Computed values

| crystal | symmetry | system | theory | result |
|---|---|---|---|---|
| zirconium tungsten ruthenium silicide (Zr3WRu2Si3) | Amm2 | (010) slab, film 17.7 angstroms in thickness | DFT (PBE) | WF 4.01 eV |
| GePb3C3Sn (11-20) surface | P3m1 | film 7.9 angstroms in thickness | r2SCAN+rVV10 | E_vac − E_CBM 4.51 eV |
| intermetallic PtFeCo6 | Fm-3m | - | DFT (PBEsol) | mass per unit volume 11.20 g/cm^3; mean nearest-neighbour distance 2.512 Å; lattice parameter a 7.104 Å; average distance between Co and its 12 nearest neighbours 2.512 Å |
| ordered ScAl0.5In0.5Si2O7 | C2 | - | SevenNet-0 (machine-learned potential) | formation energy per atom -2.88 eV/atom |